We ran HISS on tetragonal Hf₅VRu₄(110) surface (space group P4/mmm) (6.8 Å film) (remark: doubtful: it includes the strain energy of another functional's geometry) and found that its γ_surf is 2.22 J/m^2.
When the (010) surface of HfRhSi (space group Pnma) (7.8 Å film) is calculated with DFT (PBEsol), the density of states N(E) averaged over approximately E_F ± 0.2 eV is 0.878 states/eV per atom.